First-principles data

Q: What does scalar-relativistic r²SCAN give for a pair of neutral I and Hf atoms in vacuum (lowest electronic state found, relative to the separate atoms) (remark: not checked against measurements; lacks spin-orbit coupling, which matters here)?
A: The interaction potential at an internuclear distance of 1.1 Å is 195.8 eV, the interaction potential at an internuclear distance of 1.2 Å is 130.4 eV, the interaction potential at an internuclear distance of 1.3 Å is 87.99 eV, the interaction potential at an internuclear distance of 1.4 Å is 59.62 eV, the interaction potential at an internuclear distance of 1.5 Å is 40.10 eV and the interaction potential at an internuclear distance of 1.6 Å is 26.63 eV.

Q: What does ωB97M-V/SMD//B3LYP-D4 with no outer waters and a literature proton hydration energy give for the aqueous half-reaction [MnCl(H2O)5]²⁺ + e⁻ ⇌ [MnCl(H2O)5]⁺ (remark: this method missed its lab check; the method's mean absolute error on like measurements is 0.49 V)?
A: The standard reduction potential E° versus the standard hydrogen electrode is 2.16 V.

Q: What does r²SCAN+rVV10 give for the removal of one surface atom as TiCl4(g) on TiN(100) surface carrying 16.8 adsorbed chlorine atoms per nm², with no adsorbates beforehand (0.71 nm² cell) (remark: not checked against measurements; a rebuilt layer, which a real surface needn't reach; an upper bound; the slab may be too thin)?
A: The removal energy at the easiest site found, with any ligands taken from the surface is 0.53 eV.

Task: estimate the B2GP-PLYP-D3(BJ)//ωB97X-D3(BJ) result for the gas-phase dissociative ionization e⁻ + SiH2Et2 → SiHEt2 + H⁺ + 2 e⁻ (remark: not checked against measurements).
Answer: thermodynamic threshold energy at 0 K 17.45 eV

Task: estimate the r²SCAN on r²SCAN+rVV10 geometries result for O replacing N at the 180° (213̄0) DW in wurtzite-phase AlN (an IDB* with a kink every 2½ cells, whose step moves those kinks, at +4% biaxial strain across the polar axis, charge +1, one defect per 83 Å² of wall) (remark: not checked against measurements; uncorrected for its images' field, which can attract the wall).
Answer: Eb (wall step through the defect, easier direction) 0.546 eV, barrier to the wall stepping through the defect in the less favourable direction 0.546 eV, highest overall energy barrier for domain-wall motion past the defect in the easier direction 0.779 eV and overall DW propagation barrier across the defect site (harder direction) 0.824 eV

Task: estimate the ωB97M-V/SMD//B3LYP-D4 with no outer waters and a literature proton hydration energy result for the reaction [Cu(C₄H₅O₆)(H₂O)₅]⁺ ⇌ [Cu(C₄H₄O₆)(H₂O)₃] + 2 H₂O + H⁺ in aqueous solution (ligand, in any protonation state: L-tartrate) (remark: this method missed its lab check; the method's mean absolute error on like measurements is 4.1 log units).
Answer: acid dissociation exponent at 25 °C -3.2 and ΔrG⦵(25 °C) -18.5 kJ/mol

Task: estimate the LAK + Boltzmann transport with a constant relaxation time result for orthorhombic YPd₂Si in #62 (r2SCAN structure, axes c < b < a) (remark: the same calculation in r2SCAN missed its lab check on Hall coefficients for a constant mean free path; so anisotropic that a polycrystal's value can lie far from the mean).
Answer: low-field ordinary Hall constant at 295 K for a field applied along the a direction (positive if hole-like) -11.0 ×10⁻¹⁰ m³/C, ordinary Hall effect (OHE) coefficient in a weak b-axis magnetic field at 295 K (negative for electrons) 5.21 ×10⁻¹⁰ m³/C, weak-field ordinary Hall constant at 295 K for a c-axis field (positive if hole-like) -5.48 ×10⁻¹⁰ m³/C and direction-averaged initial slope dρ_H/dB of the ordinary Hall resistivity at 295 K (negative if electron-like) -3.77 ×10⁻¹⁰ m³/C

Task: estimate the HSE06-D3(BJ)//r²SCAN+rVV10 result for the etch step (*O)3Si(SH) + HCl(g) → (*O)2SiCl(SH) + *OH (HCl breaking the Si-O back bond) on α-cristobalite SiO2(101) with 4.9 single silanols per nm² (1.63 nm² cell) (remark: r2SCAN+rVV10 missed its lab check on barriers).
Answer: ΔE‡ relative to the adsorbed reactants 1.78 eV, barrier height relative to the separated reactants 1.35 eV and reverse activation energy 0.42 eV

Task: estimate the LDA result for P21/c HfO₂ with 6.25% of the cations replaced by Er, charge-balanced by O vacancies at 1.56% site concentration (clamped to the polar phase's (001) plane at +2% biaxial strain, in its own lowest orientation, one quasi-random Hf30Er2O63 cell) (remark: not checked against measurements).
Answer: direction-averaged clamped-strain static permittivity 17.0, εr,⊥ (static, clamped), long axis and twofold axis in the film's plane 19.3, direction-averaged optical permittivity 4.89, minimum principal static dielectric constant (clamped, constant strain) 14.6, intermediate principal static κ at fixed strain 17.2 and largest principal low-frequency dielectric constant, clamped (fixed strain) 19.3

Task: estimate the transition-state theory on rev-vdW-DF2//r²SCAN+rVV10 result for tricarbonyl(trimethylenemethane)ruthenium adsorbed on a full inhibitor layer of ethanethiol (bound by EtSH → C2H5S* + ½ H2; 6.1 per nm²), less one molecule per cell, on bare Cu(111) (1.48 nm² cell, gas at 10 Pa) (remark: not checked against measurements; with estimated vibrations).
Answer: log₁₀ of the equilibrium fractional surface coverage of the undissociated molecule at 250 °C, reactions excluded -10.3

Task: estimate the rev-vdW-DF2 result for atomic O on the Al-terminated θ-CuAl2(001) surface (the most weakly bound atom of an adsorbed layer of 5.5 O atoms/nm² (4 per cell), with the others left on the surface, most stable site).
Answer: maximum host-atom displacement induced by all O atoms in the cell 0.63 Å and substrate distortion energy E_dist per cell from all oxygen atoms combined 0.72 eV

Task: estimate the scalar-relativistic CCSD(T) result for a pair of neutral B and Si atoms in vacuum (lowest electronic state found, relative to the separate atoms) (remark: not checked against measurements).
Answer: interaction potential at an internuclear distance of 0.3 Å 796.7 eV, interaction potential at an internuclear distance of 0.35 Å 563.2 eV, interaction potential at an internuclear distance of 0.4 Å 404.1 eV, interaction potential at an internuclear distance of 0.45 Å 294.6 eV, interaction potential at an internuclear distance of 0.5 Å 218.5 eV and interaction potential at an internuclear distance of 0.6 Å 126.8 eV

Q: What does ωB97X-D3(BJ) give for gaseous GaH(NEtMe) (name: (ethylmethylamido)hydridogallium)?
A: The Ga partial atomic charge (Hirshfeld) is 0.28 e, the q_Hirshfeld(terminal H on central Ga) is -0.12 e, the Hirshfeld charge on the NEtMe ligand is -0.15 e, the Ga Hirshfeld spin population is 0.74, the Hirshfeld spin population of the monatomic H ligand on the central Ga is 0.14 and the integrated Hirshfeld spin density on the ethylmethylamido ligand is 0.12.

Q: What does r²SCAN+rVV10 give for the band of the umbrella of CH3 bonded to Si (3 modes per cell) at the reacting site after the step N-H* + SiMe3Cl → N-SiMe3* + HCl on β-Si3N4(0001) with 6.0 NH2 and 6.0 NH per nm² (1.5 nm² cell) (remark: such values missed their lab check in r2SCAN+rVV10; the product may have lower forms)?
A: The ω_harm (intensity-weighted mean) is 1254 cm-1 and the harmonic wavenumber after deuteration (H → D) is 998 cm-1.

Task: estimate the CCSD(T)//ωB97X-D3(BJ) result for the electron-induced dipolar dissociation of gaseous SiF₂Cl into Cl⁻ and SiF₂⁺ (remark: not checked against measurements).
Answer: thermodynamic threshold energy at 0 K 9.82 eV

Q: What does HSE06 on r²SCAN+rVV10 geometries give for a free-standing (001) slab of tetragonal (P42/nmc) Hf₀.₅Zr₀.₅O₂ with 6 cation layers (indexed on a 3.6 × 3.6 × 5.2 Å cell, Hf and Zr in alternate planes, with 1 NH3 taken up on each face per 26 Å² cell) (remark: not checked against measurements; the film left that phase as it relaxed, and what it became depends on the search; sensitive to the arrangement of H; the k-mesh can miss a band edge)?
A: The average ionization potential of the two surfaces is 6.02 eV, the electron affinity averaged over both surfaces is 0.63 eV and the calculated band gap (counting any surface states) is 5.40 eV.